DFT results

Formula & System & Functional & Remark & Result \\
\hline
Ge vacancy near the SiO2/strained Si0.5Ge0.5(001) interface (in-plane lattice parameter of Si) & 9.1 Å from interface 2 on the Si0.5Ge0.5 side, at a site with 2 Ge and 2 Si nearest neighbours & TASK & one site in one model; one charge is only metastable; the same calculation in HSE06 missed its lab check & +1/0 CTL relative to the Si0.5Ge0.5 VBM -0.53 eV; -3/-4 CTL relative to the Si0.5Ge0.5 VBM 1.32 eV \\
near-interface V_Si for HfO2/SiO2 on Si0.5Ge0.5(001) with the in-plane lattice constant of Si & interface 1, upper (001) surface of Si0.5Ge0.5 adjoining SiO2: site 7.4 Å within Si0.5Ge0.5, bonded to 4 Si & HISS & one site in one model; one charge is only metastable; the defect moves or rebonds away from this site; a nearby site is lower; a lower state of another sort isn't counted; its rebonding leaves an atom further out short of a bond; not converged with the cell's size; the same calculation in HSE06 missed its lab check & +1/0 CTL relative to the Si0.5Ge0.5 VBM 1.14 eV; -1/-2 CTL relative to the Si0.5Ge0.5 VBM -0.24 eV \\